ordered Mg0.5Cd0.5O in I-42d by LDA → lowest optical phonon at the zone centre (negative if imaginary) 96.28 cm⁻¹
Ba3As2Bi in P-62m by PBEsol → shear modulus (Hill average) 14.36 GPa, Young's modulus (Hill average) 37.68 GPa, elastic constant C11 52.57 GPa, elastic constant C12 29.86 GPa, elastic constant C13 21.34 GPa, elastic constant C33 51.57 GPa
Mo2Zn in P-3m1 by MS2 → density of states within about 0.2 eV of the Fermi level 0.363 states/eV per atom, mean Fermi velocity 5.871 10⁵ m/s
Cs2Na2HgP2 in R-3m by PET-OMat-S+D3(BJ) (machine-learned potential) → volume 35 Å³/atom
ScYN2 in Pmm2 by LDA → calculated band gap 0.0 eV
WMoIrCo in Pmmm, +2.4% biaxial strain in the (001) plane by HSE06 → volume 14 Å³/atom
Cs2H2S in I4/mmm by PET-OMAD-S (machine-learned potential) → energy of formation -0.6 eV/atom
CdZn2STe2 in C222 by PBEsol → volume 24 Å³/atom